DFT results

O at an interstitial site in amorphous In-Zn oxide (In:Zn = 1:2 at. ratio); HISS (remark: a learned potential made the glass; not checked against measurements, and a related check on crystals missed); standard deviation over sites of the (0/-2) transition level above the valence band maximum: 0.24 eV